Computed values

amorphous gallium zinc oxide with an atomic Ga:Zn ratio of 1:1, Zn atom (bonded to 5 O; 2.96 Å from the defect) at interstitial H (charge -1; as a hydroxyl; nearest metals Zn at 2.4 Å, Zn at 2.5 Å, Ga at 2.6 Å, Ga at 2.8 Å and Zn at 3.0 Å) by r²SCAN (remark: not checked against measurements; a learned potential made the glass; metals trap two of the electrons; includes a lasting rearrangement of the glass; without the cell's charged background, about 0.2 eV higher per unit of positive charge; with the core hole its sign may differ) → Zn 1s BE shift (initial state only) vs. mean Zn BE of the defect-free film -0.14 eV, initial-state Zn 1s core-level shift (CLS) from the same atom's binding energy in the pristine structure 0.09 eV
clean Si(001)-(2×1), reaction PH2C(CH3)3(g) → PHC(CH3)3* + H* (dissociative adsorption) at facing atoms of two dimer rows (bare Si and bare Si), 2.36 nm² cell by r²SCAN+rVV10 (remark: a state with two lone dangling bonds may have a lower, spin-polarized form) → d_P-Si (new bond, final state) 2.26 Å, d_H-Si (new bond, final state) 1.49 Å
dissociation of adsorbed NiHCl into NiCl* and H* on Al-terminated NiAl(100) by r²SCAN+rVV10//rev-vdW-DF2 (remark: the same calculation in rev-vdW-DF2 missed its lab check) → activation barrier relative to the adsorbed reactant 0.75 eV
AlAs, carbon-hydrogen pair (C_As–H_i), charge -2, C2v symmetry, local vibrational mode: the 2nd highest of 14 by PBEsol at r²SCAN's lattice → harmonic frequency calculated in the 64-atom host supercell with one k-point 1118 cm⁻¹
(Mg, Sn) co-doped layered hexagonal AlN with 8.33% Mg and 8.33% Sn on the cation sites, layers held flat, stress-free, one quasi-random Al40Mg4Sn4N48 cell by HSE06 on r²SCAN+rVV10 geometries (remark: this method missed its lab check) → computed VBM–CBM gap (counting any defect levels) 3.38 eV
amorphous SiO2 with 4.1 OH per nm², band of the Si-O stretch of OH bonded to Si (mixed with the antisymmetric Si-O stretch of O bonded to two Si; the lower in wavenumber of 2 such; one mode per cell) at the reacting site after the step O-H* + O-Si(nPr)Cl2* → (O)2Si(nPr)Cl* + HCl (earlier: Si(nPr)Cl3 binds at O-H and loses Cl as HCl), 1.5 nm² cell by r²SCAN+rVV10 (remark: such values missed their lab check in r2SCAN+rVV10; one small patch, and a learned potential made the glass; the product may have lower forms) → harmonic frequency 981 cm⁻¹, ω_harm (D in place of H) 962 cm⁻¹
polar orthorhombic (Pca21) ZrO2 with Eu on 6.25% of the cation sites and compensating vacancies on 1.56% of the O sites, stress-free, one quasi-random Zr30Eu2O63 cell by r²SCAN → mean static relative permittivity at constant strain 27.6, ε11^S (static, a = long axis) 21.8, clamped static relative permittivity along b 28.3, static dielectric constant parallel to the polarization axis c at constant strain 32.8
amorphous In-Ga-Zn oxide (In:Ga:Zn = 2:1:1), O atom (neighbours Zn at 2.01 Å (which has 4 O), In at 2.15 Å (6 O), In at 2.16 Å (6 O), In at 2.18 Å (5 O); 2.27 Å from the defect) at an O vacancy holding one H (charge +1; as H on metal; the missing O was bonded to 3 In and 1 Zn; nearest metals In at 2.0 Å, Zn at 2.0 Å, In at 2.3 Å, In at 2.4 Å and Ga at 3.2 Å) by r²SCAN (remark: such values missed their lab check; a learned potential made the glass) → ¹⁷O quadrupole coupling constant (C_Q) -2.57 MHz, electric-field-gradient (EFG) asymmetry η 0.11
loss of one H atom from adsorbed AlH(CH3)F to the Al/Ru-terminated RuAl(110) surface, leaving Al(CH3)F* and H* by RPBE//rev-vdW-DF2 (remark: the top lies below the separated reactants or products) → activation barrier relative to the adsorbed reactant 0.09 eV, transition-state level on the energy profile, with the gas-phase reactant as zero -1.99 eV
HfSi2 (Cmcm, no. 63), carbon-vacancy pair (C_i–V_Hf) by r²SCAN + defect scattering theory (remark: not checked against measurements) → orientationally averaged specific residual resistivity (dilute limit) 80.4 μΩ cm per at.%, residual resistivity increase per at.% of defects along [100], dilute limit 52.1 μΩ cm per at.%, specific residual resistivity along the b axis (dilute limit) 135 μΩ cm per at.%, c-axis residual resistivity per atomic percent in the dilute limit 53.7 μΩ cm per at.%
an O vacancy with added 2 H near the interface of amorphous ZrO2 on amorphous SiO2, 1.2 Å into the amorphous ZrO2 from interface 1 by HSE (remark: one site in one model; the defect moves or rebonds away from this site; a lower structure may be missing; the passivant doesn't stay bonded at the defect; a nearby site is lower; a lower state of another sort isn't counted; not checked against measurements) → energy required to remove 2 H as free atoms, with EF at the VBM of amorphous ZrO2 10.01 eV, binding energy of 2 H relative to free atoms (positive = bound), with the Fermi level at midgap of amorphous ZrO2 4.94 eV
amorphous InGaZnO_x (In/Ga/Zn molar ratio 1/1/4), hydroxyl's H at interstitial H (charge -1; with two electrons trapped on metals) by r²SCAN (remark: such values missed their lab check, which had only other elements; a learned potential made the glass; most sites may ionize in a larger cell; some sites aren't minima in HSE06; some sites include a lasting rearrangement of the glass; most sites are probably less stable than at charge +1) → avg. absolute ²H QCC (C_Q, 26 sites) 0.240 MHz, min abs(C_Q) for ²H over 26 sites 0.143 MHz, maximum magnitude of the ²H quadrupolar coupling constant C_Q over 26 sites 0.312 MHz, 1σ variation over 26 sites in the unsigned ²H NMR quadrupolar coupling C_Q 0.049 MHz, ²H quadrupole coupling e²qQ/h (C_Q), average magnitude over the 5 sites with the H-bearing O bonded to 1 Ga and 2 Zn 0.235 MHz, ²H quadrupole coupling e²qQ/h (C_Q), average magnitude over the 3 sites with the H-bearing O bonded to 1 In and 1 Zn 0.248 MHz